Calculated properties

V3CaO4 in No. 51, (0 0 1) surface plane, on: cation | r2SCAN+U (remark: with the H2O split) | energy change upon H2O adsorption on a metal or metalloid ion: -0.69 eV | CO adsorption energy minus H2O adsorption energy on a metal/metalloid cation: -0.59 eV
GaVO4 in P3121, (01-12) surface, on: cation | r²SCAN | energy change upon H2O adsorption on a metal or metalloid ion: -1.01 eV | energy change upon NH3 adsorption on a metal or metalloid ion: -1.66 eV | H2O adsorption energy minus NH3 adsorption energy on a metal/metalloid cation: 0.66 eV
Rb3Ba10Cu2Nb15O50 in P2/m, (001) surface | r²SCAN | energy change upon H2O adsorption on a metal or metalloid ion: -0.82 eV | energy change upon NH3 adsorption on a metal or metalloid ion: -0.65 eV | H2O adsorption energy minus NH3 adsorption energy on a metal/metalloid cation: -0.17 eV
RhLuO3 in No. 161, (11-20) surface plane, on: cation | r²SCAN (remark: with the H2O split) | energy change upon H2O adsorption on a metal or metalloid ion: -1.56 eV | H2O adsorption energy minus NH3 adsorption energy on a metal/metalloid cation: 0.18 eV
WO3 in No. 14, (1 0 0) surface plane, on: cation, u: W 0 | r2SCAN+U with 0 eV on W | energy change upon H2O adsorption on a metal or metalloid ion: -0.95 eV | energy change upon NH3 adsorption on a metal or metalloid ion: -1.31 eV | H2O adsorption energy minus NH3 adsorption energy on a metal/metalloid cation: 0.36 eV
Zr12CoCd2Ca9O36 in No. 1, (0001) surface plane, on: cation | r²SCAN | energy change upon H2O adsorption on a metal or metalloid ion: -1.02 eV | energy change upon NH3 adsorption on a metal or metalloid ion: -1.04 eV | H2O adsorption energy minus NH3 adsorption energy on a metal/metalloid cation: 0.02 eV
ilmenite TiNiO3, (0001) surface plane, on: cation | r2SCAN+U | energy change upon H2O adsorption on a metal or metalloid ion: -0.93 eV | energy change upon NH3 adsorption on a metal or metalloid ion: -1.11 eV | H2O adsorption energy minus NH3 adsorption energy on a metal/metalloid cation: 0.18 eV
Al8SnO14 in C2/m, (100) surface, on: cation | r²SCAN | energy change upon H2O adsorption on a metal or metalloid ion: -0.81 eV | energy change upon NH3 adsorption on a metal or metalloid ion: -1.04 eV | H2O adsorption energy minus NH3 adsorption energy on a metal/metalloid cation: 0.23 eV
IrGa2Cu3O6 in No. 12, (1 0 0) surface plane | r²SCAN | energy change upon H2O adsorption on a metal or metalloid ion: -0.74 eV | energy change upon CO adsorption on a metal or metalloid ion: -0.35 eV | CO adsorption energy minus H2O adsorption energy on a metal/metalloid cation: 0.39 eV
VBO4 in No. 152, (10-12) surface plane, on: cation | r2SCAN+U | energy change upon H2O adsorption on a metal or metalloid ion: -0.74 eV | energy change upon NH3 adsorption on a metal or metalloid ion: -1.03 eV | H2O adsorption energy minus NH3 adsorption energy on a metal/metalloid cation: 0.29 eV
Mo3IrBiO12 in No. 14, (0 0 1) surface plane, on: cation | r²SCAN | energy change upon H2O adsorption on a metal or metalloid ion: -1.67 eV | energy change upon NH3 adsorption on a metal or metalloid ion: -2.58 eV | H2O adsorption energy minus NH3 adsorption energy on a metal/metalloid cation: 0.91 eV
TcCuO4 in No. 82, (1 0 0) surface plane | r²SCAN | energy change upon H2O adsorption on a metal or metalloid ion: -0.56 eV | energy change upon NH3 adsorption on a metal or metalloid ion: -0.97 eV | H2O adsorption energy minus NH3 adsorption energy on a metal/metalloid cation: 0.41 eV
V3GaO9 in No. 15, (1 0 0) surface plane | r²SCAN (remark: with the H2O split) | energy change upon H2O adsorption on a metal or metalloid ion: -1.43 eV | H2O adsorption energy minus NH3 adsorption energy on a metal/metalloid cation: 0.41 eV
Ca3SnGe2B6O18 in No. 2, (0 0 1) surface plane, on: cation | r²SCAN | energy change upon H2O adsorption on a metal or metalloid ion: -1.05 eV | energy change upon NH3 adsorption on a metal or metalloid ion: -1.28 eV | H2O adsorption energy minus NH3 adsorption energy on a metal/metalloid cation: 0.23 eV
perovskite TiYO3 in No. 62, (1 0 0) surface plane | r2SCAN+U (remark: with the H2O split) | energy change upon H2O adsorption on a metal or metalloid ion: -2.09 eV | CO adsorption energy minus H2O adsorption energy on a metal/metalloid cation: 1.02 eV
ilmenite-type CuVO3 in R-3, (0001) surface, on: cation | r2SCAN+U | energy change upon H2O adsorption on a metal or metalloid ion: -0.67 eV | energy change upon NH3 adsorption on a metal or metalloid ion: -1.01 eV | H2O adsorption energy minus NH3 adsorption energy on a metal/metalloid cation: 0.33 eV